the gas-phase ion-pair formation e⁻ + SnMe(NMe2)2 → SnMe(NMe2)⁺ + NMe2⁻ + e⁻ | r2SCAN-D4//ωB97X-D3(BJ) (remark: not checked against measurements) | reaction threshold energy from thermochemistry at 0 K: 7.95 eV
monoclinic HfO2 in P21/c, N migration by the vacancy mechanism, path: the lowest for long-range travel along one line, on O's site, paired with a vacancy of O, charge -1 | r2SCAN (remark: a rival form or path lies close; not checked against measurements) | migration barrier at a hydrostatic volumetric strain of -1.5%: 3.230 eV | migration barrier at a hydrostatic volumetric strain of +1.5%: 3.284 eV | Em at -2% biaxial (001) in-plane strain: 3.233 eV | Em at +2% biaxial (001) in-plane strain: 3.227 eV | migration energy at -1% strain under uniaxial stress along [100]: 3.248 eV | migration energy at +1% strain under uniaxial stress along [100]: 3.259 eV
amorphous Al2O3 with 7.2 F per nm², F atom (bonded to Si) of intact adsorbed SiF4, coverage 0.90 per nm² | r2SCAN on r2SCAN+rVV10 geometries (remark: one small patch, and a learned potential made the glass; the surface is metastable, as it has a lower form; at best metastable, as a reacted form is lower; a bond of the surface opens) | ground-state Bader charge of F: -0.81 e | q_Bader(F) with the core hole (hole charge included): 0.02 e | gain in QTAIM electron population of the adsorbate due to the core hole (exaggerates the charge transfer): 0.14
gaseous InCl2I, name: dichloroiodoindium | ωB97X-D3(BJ) | net Hirshfeld charge on the In atom: 0.58 e | net charge on each Cl atom from Hirshfeld population analysis: -0.24 e | net Hirshfeld charge on the I atom: -0.11 e
amorphous Si2N2O, reaction Si-N + H2 → Si-H + H-N of one molecule with one Si-N bond, at one 1.69 Å bond picked as typical, with the attacked Si bonded to 1 O and 3 N, and the leaving N to 3 Si at angles of 90° and 156° to the bond | rev-vdW-DF2 on r2SCAN+rVV10 geometries (remark: barely checked against measurements; a learned potential made the glass; probably about 0.2 eV too low, to judge by coupled cluster on molecules; the attacked bond doesn't fully break) | saddle-point energy (isolated molecule + pristine glass taken as zero): 2.72 eV | transition-state energy above the molecule's lowest state beside the bond: 2.38 eV
solid Os(C7H10)(C6H6) (C7H10 has SMILES CC1=CCCC=C1), molecular crystal, space group P212121, 4 formula units per primitive cell, hypothetical packing copied from the Ru analogue | rev-vdW-DF2 (remark: this method missed its lab check on differences between like compounds; this functional's sublimation energies depend on the pseudopotentials) | electronic sublimation energy (no vibrational corrections): 102.1 kJ/mol | ΔH_sub(298 K) estimated as ΔE_static − 2RT: 97.2 kJ/mol | cohesive energy of the crystal relative to unrelaxed molecules: 105.4 kJ/mol | monomer relaxation energy E(optimized) − E(crystal geometry): -3.3 kJ/mol
reaction ScCl* → Sc* + Cl* on Al/Sc-terminated Al3Sc(111) precovered with 12.1 N per nm², periodic surface cell of 1.16 square nanometres | rev-vdW-DF2 (remark: this method missed its lab check on clean surfaces' barriers; the surface itself rearranges; the layer has a lower arrangement that the search missed; the barrier may be too high, as the path starts above the reactants' lowest state; the layer rearranges into a higher form than its reference, and a lower one may exist; may include a further rebuilding of the surface) | Ea from the adsorbed reactant: 1.31 eV
gallium zinc oxide (amorphous, 1 Ga per 2 Zn), Zn atom (bonded to 4 O; 3.83 Å from the defect) at an O vacancy holding one H (charge +1; as H on metal; the missing O was bonded to 4 Zn; nearest metals Zn at 1.8 Å, Zn at 2.0 Å, Zn at 2.5 Å, Zn at 3.0 Å and Ga at 3.0 Å) | HSE06 on r2SCAN geometries (remark: such values missed their lab check; a learned potential made the glass) | zinc-67 quadrupolar coupling C_Q: -6.4 MHz
a-In–Ga–Zn–O with cation ratio In:Ga:Zn = 4:2:3, In atom (neighbours O at 2.10, 2.16, 2.16, 2.27 and 2.36 Å; H at 1.84 Å; nearest metal Ga at 2.85 Å; 1.84 Å from the defect) at an O vacancy holding two H (charge 0; as two H on metals; the missing O was bonded to 3 In and 1 Zn; nearest metals Zn at 2.1 Å, In at 2.2 Å, In at 2.3 Å, In at 2.5 Å and Zn at 3.1 Å) | r2SCAN (remark: not checked against measurements; a learned potential made the glass; with the core hole its sign may differ) | initial-state indium 1s core-electron binding energy minus its mean value in the film without defects: 0.29 eV | initial-state indium 1s core-electron binding energy minus that of the same atom without the defect: 0.60 eV
amorphous In-Ga oxide (In:Ga = 1:1), In atom (neighbours O at 2.10, 2.19, 2.23, 2.27, 2.31, 2.49 and 2.62 Å; nearest metal Ga at 3.13 Å; 4.01 Å from the defect) at an O vacancy (charge +1; the missing O was bonded to 2 In and 1 Ga; nearest metals Ga at 2.0 Å, In at 2.1 Å, In at 2.2 Å, Ga at 3.7 Å and In at 3.7 Å) | HSE06 on r2SCAN geometries (remark: a learned potential made the glass; this form is never the stable one in HSE06) | s-channel spin population in the atom's projector augmented-wave sphere: 0.003 electrons | p-orbital spin population in the atom's PAW sphere: 0.000 electrons | d component of the site-projected spin magnetisation (PAW sphere): 0.000 electrons
methylated amorphous SiO2 (a model of SiOCH), with 2.8 Si-CH3 and 1.4 OH per nm², reaction [C4H12NSi]* + Ru(C6H6)(chd) → [C4H12NSi]Ru(C6H6)* + chd (Ru(C6H6)(chd) = (benzene)(1,3-cyclohexadiene)ruthenium) at a full inhibitor layer of bis(dimethylamino)dimethylsilane (bound by SiMe2(NMe2)2 + H* → SiC4H12N* + C2H7N; 0.7 per nm²), 1.45 nm² cell, gas at 10 Pa | transition-state theory on HSE06-D3(BJ)//r2SCAN+rVV10 (remark: not checked against measurements; from a constrained structure, not a true saddle; one patch of a glass that a learned potential made; the products lie above the transition state; the slab may have a lower form; with estimated vibrations) | log10 of the rate constant from the adsorbed state in s⁻¹ at 250 °C: -13.3
the reaction SiHN(CH3)2* → N(CH3)2* + SiH* on Si-terminated MnP-type RhSi(011) (axes b < a < c) | harmonic transition-state theory on r2SCAN+rVV10//rev-vdW-DF2 (remark: the same calculation in rev-vdW-DF2 missed its lab check on barriers) | log10 of the forward rate constant in s⁻¹ at 200 °C: 7.8 | log10 of the forward rate constant in s⁻¹ at 300 °C: 8.8 | log10 of the forward rate constant in s⁻¹ at 400 °C: 9.6 | base-10 logarithm of the per-site reverse rate constant in s⁻¹ at 300 °C and unit coverages: 12.0